When Cu2SnTe3 (Cm) is calculated with r2SCAN meta-GGA, the a-axis lattice constant is 7.482 angstrom, the cell parameter along the b axis is 12.98 angstrom, the unit-cell parameter c is 4.362 angstrom, the D_calc is 6.059 g/cm³, the nearest-neighbor distance averaged over all atoms is 2.609 angstrom and the mean Sn–neighbor distance (4 nearest neighbors) is 2.826 angstrom. As measured, Cu2SnTe3 (phase not stated) has a density of 6.31 g/cm³ (X-ray).

When the point defect Cd_{Na} in rhombohedral NaLaTl2I6 (R3) (1-in-4 replacement) is calculated with HSE06 hybrid DFT (remark: doubtful: a missing or small moment may come from starting with too little spin, or none), the substitutional energy is 2.80 eV.

When tetragonal Ca4YSe5 (I4/mmm) is calculated with DFT (PBEsol), the density of states within about 0.4 eV of the Fermi energy is 0.177 states/eV per atom.

When tetragonal ordered Hg0.5Zn0.5Te (I-42d) is calculated with HSE12s, the calculated Eg^dir is 1.075 eV.

We ran PBEsol+SOC on Ca substituting for Y (17-fold site) in YSi3 (I4/mmm) (1 in 8) and found that its density of states within about 0.4 eV of the Fermi energy is 0.355 states/eV per atom.

When the point defect Ba_{Rb} in monoclinic Rb2PdCl4F2 (C2/m) (1-in-8 replacement) is calculated with HSE06 hybrid DFT, the calculated energy gap between occupied and unoccupied states is 0.000 eV.

We ran HSE06 hybrid DFT on the neutral point defect Vac_{Ca} in monoclinic Ca2Cu7Al3 (P2/m) (24-atom simulation cell) and found that its density of states within about 0.4 eV of the Fermi energy is 0.347 states/eV per atom.

We ran HSE06 hybrid DFT on the point defect Ge_{Sn} in tetragonal HfSnO4 (P-421m) (1-in-4 replacement) and found that its calculated max. energy gap near EF is 4.437 eV and its calculated energy gap between occupied and unoccupied states is 4.437 eV.